Simulation summary

orthorhombic HfTi₂TaO₈ (space group Imm2)
functional: r²SCAN
D_calc: 7.085 g/cm^3
mean nearest-neighbour distance: 1.982 Å
a: 6.629 Å
unit-cell parameter b: 6.704 Å
c: 6.151 Å
⟨d_NN⟩ (Ta site, 6-fold coordination): 1.993 Å

tetragonal SrSnHf₂O₆ (space group P4/mmm), under an applied pressure of 4 GPa
functional: PBEsol
a: 4.062 Å
c: 8.130 Å
D_calc: 8.162 g/cm^3
mean nearest-neighbour distance: 2.196 Å
⟨d_NN⟩ (Hf site, 6-fold coordination): 2.032 Å

NbMo3S6Se2 (space group Pm)
functional: PBE+D3(BJ)
ΔH_f: -0.96 eV/atom

trigonal niobium hemicarbide (space group P3̄m1)
functional: r²SCAN
remark: without LO-TO splitting
highest optical phonon frequency at Γ: 614 cm-1

tetragonal CdZn₂S₂Se (space group I4̄m2), under uniaxial strain of +1% in the [100] direction
functional: PBEsol
c: 16.84 Å
D_calc: 4.831 g/cm^3
mean nearest-neighbour distance: 2.390 Å
distance from zinc to the closest atom in its first coordination shell: 2.345 Å
longest Zn bond length in the first coordination shell: 2.439 Å
average transverse strain: -0.319 %

Pt2NCl (space group P-4m2), -0.8% biaxial strain in the (001) plane
functional: PET-OMat-S (machine-learned potential)
volume per atom: 15.6 Å3/atom

Fe5CoB6 (space group Amm2), +2.4% biaxial strain in the (100) plane
functional: PBE
magnetization M: 0.61 μB/atom

hexagonal BaPtSb (space group P6̄m2)
functional: PBEsol
a: 4.537 Å
c: 4.840 Å
D_calc: 8.743 g/cm^3
mean nearest-neighbour distance: 2.935 Å
lab value: a = 4.535, c = 4.884 Å (ordered AlB2 type)